First-principles data

1. ordered Hf0.5Zr0.5NbSn (100) surface (I4mm), 4.0 Å thin film: BLYP DOS near E_F (about ±0.2 eV) 1.372 states/eV per atom
2. RhAuSn2 (P-3m1), Ru substitutional on Rh (Ru(Rh)), 1/9 substitution: hybrid DFT (HSE06) (remark: doubtful: it includes the strain energy of another functional's geometry) substitution energy 1.15 eV
3. FrNa2AsS4 (I-42m), (100) surface, 7.2 Å film: HISS computed smallest direct gap 3.924 eV
4. Cu3Si, (0001) film, about 8 Å thick: BLYP DOS near E_F (about ±0.2 eV) 0.249 states/eV per atom
5. YZrB4 (P6/mmm): DFT (r2SCAN) ΔE_f -0.86 eV per atom
6. SrRh2As2 (P21/c): r²SCAN-L DOS near E_F (about ±0.4 eV) 0.430 states/eV per atom
7. InGa4NAs4 (Cm), (010) surface, 5.9 Å film: DFT (PBEsol) E_vac − E_VBM 5.22 eV
8. ScAg2Sb (P4/mmm): DFT (r2SCAN) length of lattice vector a 4.106 Å, cell parameter along the c axis 4.807 Å
9. LaAlGeO5 (C2/c): hybrid DFT (HSE06) computed E_g 5.55 eV
10. ordered In0.75Ga0.25Te0.125Se0.875 (Cm): HSE06+D3 computed E_g 1.25 eV
11. PtTe (101) surface (P42/mmc), 6.8 Å thin film: DFT (PBEsol) WF 5.02 eV
12. PdAu3 (P63/mmc), (10-10) surface, 9.8 Å film: hybrid DFT (HSE06) WF 5.19 eV
13. Sr2NiCu (R3m): hybrid DFT (HSE06) computed E_g 0.00 eV
14. ordered In0.5Ga0.5S (010) surface (P21/m), 7.3 Å thin film: hybrid DFT (HSE06) E_vac − E_CBM 3.22 eV
15. ordered MoSe0.75Te1.25 (Pm): B3LYP computed width of the largest electronic gap close to E_F 1.735 eV, computed energy separation between the highest filled and lowest empty states 1.735 eV
16. BaAgHgGa3 (P63/mmc): hybrid DFT (HSE06) DOS near E_F (about ±0.4 eV) 0.311 states/eV per atom, G_Hill 25.94 GPa, isotropic Young's modulus in the Voigt–Reuss–Hill (VRH) scheme 66.43 GPa, ω_max(Γ) of the simulation cell 187.1 cm-1, ν_VRH 0.280, longitudinal sound speed in the polycrystalline material 3.278 km s⁻¹
17. TaMo2CrN2 (P4mm), W substitutional on Ta (W(Ta)), 1/4 substitution: MS0 (remark: doubtful: it includes the strain energy of another functional's geometry) substitution energy 2.06 eV
18. ordered PtS0.25Se1.25Te0.5 (P1), neutral S-on-Pt antisite (S(Pt)) (site 4 of 4), 24 atoms/cell: r²SCAN+rVV10 average outward breathing displacement of the defect's nearest neighbours 0.104 Å, largest displacement of a host atom 0.123 Å
19. enargite-type copper(I) tetrathiophosphate, I substitutional on S (I(S)) (site 2 of 3), 6.25% I doping: DFT (r2SCAN) length of lattice vector a 7.258 Å, b 6.320 Å, cell parameter along the c axis 6.197 Å, average of the 4 shortest interatomic distances from the doping site 2.627 Å, per-atom volume change ΔV/V_0 3.632 %
20. Sr6IrRhC6P4N2 (Pm): DFT (PBEsol) transverse elastic wave velocity in the polycrystal 2.012 km s⁻¹, θ_D from the mean sound velocity 243.5 K
21. La7In (Fm-3m), neutral La monovacancy (V(La)) (next to 2 In and 10 La), 32-atom supercell, La-rich conditions: DFT (PBEsol) formation energy 1.54 eV
22. YTiNO2 (I212121), As substitutional on N (As(N)), 1/8 substitution: hybrid DFT (HSE06) computed width of the largest electronic gap close to E_F 1.842 eV, computed energy separation between the highest filled and lowest empty states 1.842 eV
23. Ag4Sn (101) surface (I4/m), 10.6 Å thin film: rev-vdW-DF2 (remark: doubtful) WF 4.43 eV
24. MgTaNi2 (P4/mmm): SG4 DOS near E_F (about ±0.2 eV) 0.574 states/eV per atom, average Fermi velocity 3.834 10⁵ m/s
25. TaNbNi (110) surface (Fmmm), 4.2 Å thin film: hybrid DFT (HSE06) (remark: doubtful: it includes the strain energy of another functional's geometry) specific surface energy 2.61 J m⁻²
26. Ca3Ni4Si4 (I-43m), neutral Si monovacancy (V(Si)), 33-atom supercell, elemental reference states: DFT (r2SCAN) formation energy 1.50 eV
27. SiWO5 (C2/c), B substitutional on Si (B(Si)), 1/4 substitution: DFT (r2SCAN) net magnetic moment of the simulation cell (spin only) 1 Bohr magnetons, maximum site-projected spin moment 0.087 Bohr magnetons
28. Mg2TiAu3 (101) surface (P4/mmm), 12.0 Å thin film: hybrid DFT (HSE06) computed E_g 0.00 eV
29. Sn3CdTe4 (Cmmm): DFT (PBEsol) ΔE_f -0.27 eV per atom
30. ScPtPdNi (Pmmm): DFT (r2SCAN) DOS near E_F (about ±0.4 eV) 0.602 states/eV per atom, spin polarization near the Fermi level -53.13 %, maximum site-projected spin moment 0.542 Bohr magnetons
31. Y6C2N (C2/m): PET-MAD-S 1.6 (machine-learned potential) (remark: without LO-TO splitting) highest-frequency Γ mode without LO–TO splitting 455 cm-1
32. Pd2CuAs (Fm-3m), neutral Pd-on-As antisite (Pd(As)), 32-atom supercell, elemental reference states: rev-vdW-DF2 (remark: doubtful: it includes the strain energy of another functional's geometry) formation energy -0.03 eV